DFT results

With LDA, we obtain for neutral In_{Rh} in InRhF6 (C2/m) (32 atoms per supercell) a calculated widest gap near the Fermi level of 1.504 eV and a calculated gap between filled and empty levels of 1.504 eV.

With PET-OMAD-S (machine-learned potential), we obtain for BeZnCd2SeTe3 (Cm) a bulk modulus of 48 GPa.

With r2SCAN, we obtain for Sb substituting for Pb in alpha-PbO2 (Pbcn) (1 in 8) a lattice constant a of 5.009 Å, a lattice constant b of 5.960 Å, a lattice constant c of 5.479 Å, a mean distance from the doped site to its 6 nearest neighbours of 2.019 Å and a change in volume per atom of -0.604 %.

With SevenNet-l3i5 (machine-learned potential), we obtain for Mg3Rh2NiIn3 (10-10) (P-62m) (13.1 Å thick layer) a surface energy of 0.8 J/m².

With r2SCAN, we obtain for Ba3Rh4Sn4 (I-42m) a lattice constant a of 8.263 Å and a lattice constant c of 8.258 Å.

With PBEsol, we obtain for In_{Hg} in HgGa2Se3Te (P1) (1/5 substitution) a substitution energy of 0.3 eV.

Calculations on YbVO4 (I41/amd) with HSE06 (remark: doubtful: the run may have ended in a false, metastable or unconverged electronic or spin state) yield a density of states within about 0.4 eV of the Fermi level of 0.433 states/eV per atom and a spin polarisation near the Fermi level of -100 %.

With PBEsol, we obtain for neutral H_{i} in TaW7 (P-4m2) (32 atoms per supercell) a density of states within about 0.4 eV of the Fermi level of 0.471 states/eV per atom.

With r2SCAN, we obtain for LaPd5Al2 (100) (I4/mmm) (4.2 Å thick layer) a mean distance to the nearest neighbour of 2.592 Å, a distance between the film's outermost nuclei of 2.467 Å and a shortest distance between two atoms of 2.498 Å.

With MACE-MPA-0 (machine-learned potential), we obtain for TiV6Mn2 (C2/m) a shear modulus (Hill average) of 61.26 GPa, a Young's modulus (Hill average) of 165.3 GPa, a Poisson's ratio (Hill average) of 0.349, a longitudinal speed of sound in a polycrystal of 6.347 km/s, a transverse speed of sound in a polycrystal of 3.053 km/s and an elastic Debye temperature of 434.5 K.

With r2SCAN, we obtain for a free-standing 2D crystal of Mn2CoO6 (P-31m) (number of layers: 1) an electron affinity of 7.7 eV.

Calculations on In2Ga3Al3N8 (R3m) with r2SCAN yield an energy of formation of -0.5 eV per atom.

With r2SCAN, we obtain for Pb substituting for Co in Ta2Co (I4/mcm) (1 in 8) a substitution energy of 2.7 eV.

With r2SCAN, we obtain for Na2CuN (P4/mmm) a density of 2.457 g/cm³, a mean distance to the nearest neighbour of 2.105 Å, a mean distance from Cu to its 2 nearest neighbours of 1.805 Å and a mean distance from Na to its 2 nearest neighbours of 2.404 Å.

Calculations on Y2P2TeSe (P-1) with MGGAC yield a density of states within about 0.4 eV of the Fermi level of 0.186 states/eV per atom.

With r2SCAN, we obtain for Mg5Cu (10-10) (P-62m) (9.2 Å thick layer) a calculated band gap of 0.0 eV.